Simulation summary

Task: estimate the r²SCAN result for the (110) surface of HgZnSeTe (Pmn21) (7.7 Å film).
Answer: average nearest-neighbour interatomic distance 2.499 Å, separation of the film's two opposite outermost atomic planes 6.688 Å and closest atom–atom distance 2.255 Å

Task: estimate the HSE06 result for the (010) surface of Bi2InS4I (C2/m) (9.8 Å film).
Answer: average nearest-neighbour interatomic distance 2.632 Å, separation of the film's two opposite outermost atomic planes 8.743 Å and closest atom–atom distance 2.348 Å

Task: estimate the PBEsol result for a (100) slab of InZnZr₂ (thickness ≈ 11 Å, indexed as {110} in the underlying tetragonal cell, Ga substituted for the outermost In).
Answer: average nearest-neighbour interatomic distance 2.904 Å, thickness t measured between outermost atomic centres 8.543 Å and d_NN between a substituted site and the rest of the film 2.888 Å

Task: estimate the r²SCAN result for a (100)-oriented surface of Ga₃NbTi₄ (I4/mmm) (10.9-Å-thick slab).
Answer: average nearest-neighbour interatomic distance 2.685 Å, separation of the film's two opposite outermost atomic planes 9.262 Å and closest atom–atom distance 2.650 Å

Q: What does PBEsol give for a (100) slab of Ni₃IrB₂ (thickness ≈ 11 Å, indexed as {111} in the underlying cubic cell, Rh substituted for the outermost Ir)?
A: The average nearest-neighbour interatomic distance is 2.071 Å, the thickness t measured between outermost atomic centres is 9.887 Å and the d_NN between a substituted site and the rest of the film is 2.125 Å.

Task: estimate the r²SCAN result for the (11-20) surface of NiCu5 (P-3m1) (6.3 Å film).
Answer: average nearest-neighbour interatomic distance 2.435 Å, separation of the film's two opposite outermost atomic planes 4.908 Å and closest atom–atom distance 2.330 Å

Q: What does r²SCAN give for a (112̄0)-oriented surface of In₄ZnP₄S (R3m) (4.1-Å-thick slab)?
A: The average nearest-neighbour interatomic distance is 2.414 Å, the separation of the film's two opposite outermost atomic planes is 2.671 Å and the closest atom–atom distance is 2.275 Å.

Task: estimate the r²SCAN result for a (101̄0)-oriented surface of Nb₃Ti₃Ge₂Si (P6̄2m) (11.8-Å-thick slab).
Answer: average nearest-neighbour interatomic distance 2.582 Å, separation of the film's two opposite outermost atomic planes 10.25 Å and closest atom–atom distance 2.493 Å

Task: estimate the PBEsol result for a (100)-oriented surface of InSrBa₂ (I4̄) (14.1-Å-thick slab).
Answer: average nearest-neighbour interatomic distance 3.473 Å, separation of the film's two opposite outermost atomic planes 12.98 Å and closest atom–atom distance 3.325 Å

Task: estimate the HSE06 result for a (010)-oriented surface of Al₂GaSb₃ (Cc) (6.5-Å-thick slab).
Answer: average nearest-neighbour interatomic distance 2.654 Å, separation of the film's two opposite outermost atomic planes 4.851 Å and closest atom–atom distance 2.640 Å

Q: What does r²SCAN+D3(BJ) give for a free-standing 2D crystal of OsOF₃ (Cmcm) (1L)?
A: The average nearest-neighbour interatomic distance is 1.871 Å, the thickness t measured between outermost atomic centres is 3.727 Å, the unit-cell edge length a is 5.359 Å and the unit cell dimension b is 5.381 Å.

Task: estimate the r²SCAN result for the (010) surface of Ti2CoNiSi2 (Pmc21) (20.7 Å film).
Answer: average nearest-neighbour interatomic distance 2.365 Å, separation of the film's two opposite outermost atomic planes 19.34 Å and closest atom–atom distance 2.227 Å

Q: What does r²SCAN give for a (100)-oriented surface of TcCs₂Br₄I₂ (I4/mmm) (15.5-Å-thick slab)?
A: The average nearest-neighbour interatomic distance is 2.843 Å, the separation of the film's two opposite outermost atomic planes is 15.31 Å and the closest atom–atom distance is 2.506 Å.

Task: estimate the PBEsol result for the (100) surface of Pt7Sn3 (C2/m) (15.2 Å film).
Answer: average nearest-neighbour interatomic distance 2.713 Å, separation of the film's two opposite outermost atomic planes 13.44 Å and closest atom–atom distance 2.684 Å

Q: What does HSE06 give for a (010)-oriented surface of ordered Mg₀.₅Cd₀.₅Te (Cm) (6.9-Å-thick slab)?
A: The average nearest-neighbour interatomic distance is 2.762 Å, the separation of the film's two opposite outermost atomic planes is 4.976 Å and the closest atom–atom distance is 2.727 Å.

Task: estimate the r²SCAN result for a (112̄0)-oriented surface of ordered TiW₀.₅Mo₀.₅C₂ (R3m) (6.1-Å-thick slab).
Answer: average nearest-neighbour interatomic distance 2.013 Å, separation of the film's two opposite outermost atomic planes 4.846 Å and closest atom–atom distance 1.934 Å